r2SCAN+rVV10 gives the (001) surface of Sr2In2Al in C2/m, monoclinic (film thickness 10.5 Å) a work function of 3.00 eV.

SOGGA gives CaTi2Ga4 in I4/mmm, tetragonal a density of states within about 0.4 eV of the Fermi level of 0.790 states/eV per atom.

MACE-MPA-0 (machine-learned potential) gives a neutral Ti vacancy (site 2 of 2) in Ti3FeS6 in P-31c (40-atom cell, from the pure elements) a defect formation energy of 4.00 eV.

HISS predicts that a neutral P-on-Ga antisite in GaAl3PAs3 in P3m1 (32-atom cell) has a calculated widest gap near the Fermi level of 0.438 eV and a calculated gap between filled and empty levels of 0.331 eV.

HISS gives the (11-20) surface of Pb2SnSTe2 in P3m1, trigonal (film thickness 8.8 Å) a calculated band gap of 1.59 eV.

MACE-MPA-0 (machine-learned potential) predicts that Ti3Mo2 in R-3m has a bulk modulus of 148 GPa.

DFT (PBEsol) gives the (101) surface of Pd4Bi3 in I4/mmm, tetragonal (film thickness 10.4 Å) a work function of 4.36 eV.

DFT (PBEsol) gives neutral V_{As} in Ti6AlAs2 in P31m, trigonal (27-atom supercell, elemental reference states) a defect formation energy of 4.24 eV.

DFT (PBEsol) gives the (010) surface of ordered Mg0.5Cd0.5O in Pmmn, orthorhombic (film thickness 9.0 Å) an ionization potential of 5.07 eV.

r2SCAN+rVV10 gives neutral V_{Al} (site 1 of 5) in Ru2Co2PtAl5 in P4mm, tetragonal (40-atom supercell, elemental reference states) a defect formation energy of 2.90 eV.

HSEsol gives the (10-10) surface of AuCuSn2 in P-3m1, trigonal (film thickness 11.0 Å) a density of states within about 0.2 eV of the Fermi level of 0.375 states/eV per atom.

DFT (r2SCAN) predicts that ordered YIn1.5Al1.5N4 in P-4, tetragonal has a lattice constant a of 4.838 Å and a lattice constant c of 9.558 Å.

rVV10 predicts that the (110) surface of Ti3Ru in P4/mmm, tetragonal (film thickness 8.6 Å) has a density of states within about 0.2 eV of the Fermi level of 1.017 states/eV per atom.

DFT (PBEsol) gives neutral V_{As} in Ca2MgPAs in Cmc21, orthorhombic (30-atom supercell, elemental reference states) a defect formation energy of 3.81 eV.

MS0 gives the (0001) surface of hcp Sn in P63/mmc, hexagonal (film thickness 21.3 Å) a density of states within about 0.2 eV of the Fermi level of 0.523 states/eV per atom.

hybrid DFT (HSE06) predicts that neutral v_{Mo} in VMo2NbO8 in Cmmm, orthorhombic (24-atom supercell, elemental reference states) (remark: not the ground state; doubtful: it includes the strain energy of another functional's geometry) has a defect formation energy of 3.69 eV.

DFT (r2SCAN) predicts that Ti3FeAl3Si2 in P31m, trigonal has a density of states within about 0.4 eV of the Fermi level of 0.693 states/eV per atom.

DFT (PBEsol) predicts that the (10-11) surface of LaC8 in P6/mmm (9.5 Å film) has a density of states within about 0.2 eV of the Fermi level of 0.245 states/eV per atom.

r2SCAN+SOC gives the (110) surface of LuPo in Fm-3m, cubic (film thickness 8.7 Å) a work function of 3.41 eV.

r2SCAN+SOC predicts that Zr substituting for V (site 1 of 2) in Ta3NbV2C6 in P4mm (1 in 8) has a density of states within about 0.4 eV of the Fermi level of 0.384 states/eV per atom.

r2SCAN+rVV10 gives a neutral Te interstitial in CdHgZn2Te4 in Amm2 (32-atom cell) a calculated widest gap near the Fermi level of 0.377 eV and a calculated gap between filled and empty levels of 0.377 eV.

DFT (PBEsol) gives the (010) surface of Sr3RuC4 in C2/m (3.7 Å film) an electron affinity of 1.60 eV.

DFT (PBEsol) gives a (11-20) film of BaGeAs (about 9 Å thick, with P for the outermost As) a density of states within about 0.2 eV of the Fermi level of 0.355 states/eV per atom.

hybrid DFT (HSE06) gives Cd_{Al} (site 1 of 2) in CuAl3 in I4/mmm, tetragonal (1/24 substitution) a density of states within about 0.4 eV of the Fermi level of 0.315 states/eV per atom.

DFT (PBEsol) predicts that Sr2ZrPbO6 in R3 has a mean electron mass of 0.50 electron masses.

DFT-LDA gives the (10-11) surface of Ir2Pd3 in R-3m (9.4 Å film) a density of states within about 0.2 eV of the Fermi level of 1.429 states/eV per atom.

PET-MAD-S 1.6 (machine-learned potential) gives IrPb4 in P4/nbm a shear modulus (Hill average) of 19.85 GPa, a Young's modulus (Hill average) of 51.99 GPa, an elastic constant C11 of 85.14 GPa, an elastic constant C12 of 40.30 GPa, an elastic constant C13 of 28.07 GPa and an elastic constant C33 of 58.69 GPa.

DFT (r2SCAN) predicts that the (11-20) surface of NdAlH6 in R-3m (6.3 Å film) has a surface energy of 0.12 J/m².

DFT-LDA predicts that neutral As_{In} (next to 1 As and 3 Sb) in In2Al5As6Sb in Cm, monoclinic (42-atom supercell, elemental reference states) (remark: doubtful: it includes the strain energy of another functional's geometry) has a defect formation energy of 0.73 eV.

hybrid DFT (HSE06) gives neutral V_{Ti} in Ti6Al2O in Fm-3m, cubic (calculated in a cell of 36 atoms) a calculated gap between filled and empty levels of 0.000 eV.

MVS gives Sb_{Mg} in Li2CaMgCl6 in R3, rhombohedral (1/4 substitution) a net spin moment of the cell of 0.996 μB and a largest spin moment on one atom of 0.405 μB.

vdW-DF3-opt2 predicts that a sheet of Ge2ZrF8 in C2/m (2 layers) has a calculated smallest direct gap of 4.633 eV.